Computed values

1. BP$_{2}$Sc (P-3m1, trigonal), under uniaxial strain of +0.75% in the [0001] direction: PBE+D3(BJ) a 3.214 Å, c lattice constant 12.44 Å, density 3.515 g/cm³, mean nearest-neighbour distance 2.167 Å, d$_{min}$(Sc–first shell) 2.591 Å, distance from scandium to the furthest atom in its first coordination sphere 2.745 Å